Calculated properties

ordered ZnSe0.5Te0.5 in No. 160, neutral Zn monovacancy (next to 1 Se and 3 Te), supercell size: 28 atoms by PBEsol (remark: doubtful: the moment doesn't fit the electron count, so bands are partly filled on this k-mesh) → net μ_spin per cell 0.706 μ_B, highest spin magnetic moment among all atomic sites 0.092 μ_B
(001) ordered Ge0.5Sn0.5O2 surface in No. 14, 10.3 Å thick layer by revPBE (remark: doubtful: it includes the strain energy of another functional's geometry) → E_surf 1.1 J m⁻²
Al4As4GaP in No. 160, Se substituting for As (site 2 of 4), 1 in every 16 substituted by PBEsol (remark: doubtful: it includes the strain energy of another functional's geometry) → substitution energy E_sub 0.3 eV
Ga3AlP4 in Pmm2, neutral Ga vacancy (site 2 of 2), 32-atom cell, from the pure elements by PBEsol → E_f 4.5 eV